## Rb3SeF7 (P4/mbm)
DFT-r2SCAN results
electron effective mass: 3.80 m0

## orthorhombic TiAl4La4SrO15 (Cmmm)
DFT-r2SCAN results
electron effective mass: 2.80 m0

## RbTl2VCl5 (Immm)
r²SCAN+U+rVV10 results
electron effective mass: 1.90 m0

## cubic silver bismuth telluride (AgBi5Te8) (F-43m)
r²SCAN+rVV10 results
electron effective mass: 0.36 m0

## CsCoZrSe3 (P21/m)
r²SCAN+rVV10 results
electron effective mass: 0.68 m0

## tetragonal CmOAt (P4/nmm)
r²SCAN+rVV10 results
electron effective mass: 2.30 m0

## rhombohedral RbUB2O6 (R-3)
r²SCAN+U results
electron effective mass: 2.20 m0

## monoclinic CH3NH3SnCl3 (Pm)
r²SCAN+rVV10 results
electron effective mass: 0.96 m0

## rhombohedral ordered Cs0.625Rb0.375Br (R-3m)
r²SCAN+rVV10 results
electron effective mass: 0.39 m0

## orthorhombic sodium indium fluoride (Na2InF5) (Cmcm)
DFT-r2SCAN results
electron effective mass: 0.66 m0

## triclinic ZrCaGeO5 (P-1)
DFT-r2SCAN results
electron effective mass: 0.58 m0

## trigonal Sb3SeBr7 (P3m1)
r²SCAN+rVV10 results
electron effective mass: 0.45 m0

## cubic cesium zinc manganese fluoride (Cs2ZnMnF6) (Fm-3m)
r²SCAN+U results
electron effective mass: 0.47 m0

## monoclinic C2H5N3S2 (P21)
r²SCAN+rVV10 results
electron effective mass: 4.50 m0

## orthorhombic potassium gold bromide (K4AuBr3) (Cmmm)
r²SCAN+rVV10 results
electron effective mass: 0.66 m0

## trigonal copper iron iridium oxide (Cu2FeIrO4) (P-3m1)
r²SCAN+U results
electron effective mass: 19.00 m0

## tetragonal ordered KNaSe0.5S0.5 (P4mm)
r²SCAN+rVV10 results
electron effective mass: 0.30 m0

## K4LaPu3O12 (I4/mmm)
DFT-r2SCAN results
electron effective mass: 6.40 m0

## orthorhombic strontium cobalt tantalum oxide (Sr4CoTaO8) (Cmmm)
r²SCAN+U results
electron effective mass: 0.72 m0

## orthorhombic bismuth cadmium indium sulfide (BiCdInS4) (Imma)
r²SCAN+rVV10 results
electron effective mass: 0.25 m0

## monoclinic C14H14N6O (Cc)
r²SCAN+rVV10 results
electron effective mass: 8.40 m0

## PaICl6 (P-1)
r²SCAN+rVV10 results
electron effective mass: 5.80 m0

## cubic titanium manganese ruthenium antimonide (TiMnRuSb) (F-43m)
DFT-r2SCAN results
electron effective mass: 0.61 m0

## tetragonal Na7O2I3 (I4/mmm)
DFT-r2SCAN results
electron effective mass: 0.30 m0